crystal & symmetry & case & theory & density of electronic states g(E) within roughly 0.2 eV on either side of the Fermi level [states/eV per atom] & degree of spin polarisation around E$_{F}$ [%] & E$_{strained}$ − E$_{unstrained}$ [meV atom⁻¹] & mean in-plane stress σ$_{∥}$ (positive = tensile) [GPa] \\
\hline
UPd5Al2 & I4/mmm & +0.75% biaxial strain in the (110) plane & GGA-PBEsol & 1.143 & 79.31 & 1.126 & 1.601 \\